formula	symmetry	case	theory	electron band mass [m_e]
hexagonal HfSiC2	No. 186	+1.6% equibiaxial strain in (0001), other strain components zero	DFT-PBE	0.56